Calculated properties

rhombohedral Cd4ZnTe5 (R3m, #160) by r2SCAN+rVV10 => heat of formation -0.5 eV per atom
monoclinic CuNbO3 (C2/m, #12) by r2SCAN+U+rVV10 => heat of formation -2.2 eV per atom
rhombohedral Ba2CuGa (R3m, #160) by rev-vdW-DF2 => heat of formation -0.3 eV per atom
Ti2CSe (P63/mmc) by r²SCAN => heat of formation -1.2 eV per atom
orthorhombic Pb2TeBr2 (Pnma, #62) by HSEsol => heat of formation -0.7 eV per atom
orthorhombic ThAl4Si2 (Cmmm, #65) by r²SCAN => heat of formation -0.2 eV per atom
monoclinic Cu2Ga2Te3Se (C2, #5) by HSE06 => heat of formation -0.5 eV per atom
Li2Cu3 (I4/mmm) by r2SCAN+rVV10 => heat of formation 0.1 eV per atom